DFT results

When AuInS2 in I-42d is calculated with revTPSS, the calculated band-gap energy is 0.00 eV. We ran DFT-r2SCAN on IrCu11 in P-62m (+3% (11-20) biaxial strain) and found that its a-axis lattice constant is 4.492 Å, its lattice constant c is 8.620 Å, its density ρ is 10.14 g/cm^3, its mean nearest-neighbour (NN) spacing is 2.509 Å, its shortest Ir–neighbor distance in the first coordination shell is 2.525 Å and its distance from Ir to its farthest first-shell neighbor is 2.651 Å. When C13H10N4O5 in C2 (-1.5% (010) biaxial strain) is calculated with rVV10, the calculated minimum direct band gap is 1.703 eV. When Ag4CuAl5 in P4/mmm is calculated with DFT-r2SCAN, the N(E) within ~0.2 eV of E_F is 0.351 states/eV per atom. We ran DFT-PBEsol on Na2LaScTe4 in P2/m and found that its mean atomic volume is 30.9 Å³/atom. We ran DFT-r2SCAN on Ta2Au in C2/m (same cell size and shape as V2Au) and found that its N(E) within ~0.2 eV of E_F is 0.687 states/eV per atom, its arithmetic mean of the Voigt and Reuss shear moduli is 69.35 GPa, its Young's modulus (Voigt–Reuss–Hill average) is 196.9 GPa, its Poisson's ratio (Voigt–Reuss–Hill average) is 0.420, its polycrystalline longitudinal elastic wave velocity v_l is 4.867 km/s and its isotropic aggregate V_S is 1.810 km/s. When CdHg3Sn2Si2P8 in C2 is calculated with TM (remark: doubtful: it includes the strain energy of another functional's geometry), the formation energy from the elements is 0.04 eV per atom. When GeC in R3m (same cell size and shape as SiC) is calculated with DFT-PBEsol, the calculated band-gap energy is 1.78 eV. When Os4Rh5 in I4/mmm is calculated with DFT-r2SCAN, the N(E) within ~0.2 eV of E_F is 0.785 states/eV per atom, the arithmetic mean of the Voigt and Reuss shear moduli is 203.7 GPa, the Young's modulus (Voigt–Reuss–Hill average) is 507.7 GPa, the stiffness matrix element C11 is 621.0 GPa, the stiffness matrix element C12 is 148.9 GPa and the stiffness matrix element C13 is 230.4 GPa. When MnFe4Al3 in P4/mmm (uniaxial strain ε = +1% along [001]) is calculated with PBEsol+DMFT, the maximum long-time d-shell magnetic moment in the paramagnetic phase is 1.729 Bohr magnetons, the highest instantaneous on-site magnetic moment of the d electrons is 2.513 Bohr magnetons and the quasiparticle mass enhancement is 2.467. When TiVGe2Si2 in F222 is calculated with DFT-PBEsol (remark: without LO-TO splitting), the highest phonon wavenumber at q = 0 (without LO–TO splitting) is 423 1/cm. We ran TM on Ru4GaGe3 in R3 and found that its N(E) within ~0.2 eV of E_F is 0.494 states/eV per atom.